| compound | case | method | remark | energy change on moving the solute from an interstitial site in bulk Cu to its most stable site on either fracture surface [eV] |
|---|---|---|---|---|
| C in fcc Cu at the Σ = 11 symmetric tilt boundary, GB plane (332), rotation axis [1-10] | 1 solute atom per 1.20 nm² | r²SCAN | not checked against measurements | -0.60 |